Simulation summary

gaseous Ir(SiH3)(CO)2, name: dicarbonyl(silyl)iridium | ωB97X-D3(BJ) | Ir-Si distance 2.297 Å | Ir-C distance (center to ligand) 1.904 Å | C-Ir-C angle 153 degrees | C-Ir-Si angle 87 degrees